DFT results

pristine Ru(0001) slab, band of the rock of CH3 bonded to three Ru (the lower in wavenumber of 2 such; one mode per cell) at the reacting site after the step OMe* → O* + CH3* (earlier: OMe is adsorbed alone), computational cell 1.0 nm² in area | rev-vdW-DF2 (remark: such values missed their lab check in r2SCAN+rVV10; the product may have lower forms) | vibrational frequency in the harmonic approximation 437 cm-1
amorphous InGaZnO4 with 6.9 OH per nm², band of the skeletal bend at Si bonded to two C, N and O (mixed with the skeletal bend at N bonded to two C and Si; In-O stretch of OH bonded to Ga and In; one mode per cell) at the reacting site before the step O-H* + O-SiMe2(NMe2)* → (O)2SiMe2* + HNMe2 (earlier: SiMe2(NMe2)2 binds at O-H and loses NMe2 as HNMe2), 1.2 nm² cell | r²SCAN+rVV10 (remark: such values missed their lab check in r2SCAN+rVV10; one small patch, and a learned potential made the glass; less sure, as it couples to atoms that were held) | vibrational frequency in the harmonic approximation 366 cm-1 | harmonic wavenumber with deuterium substituted for hydrogen 326 cm-1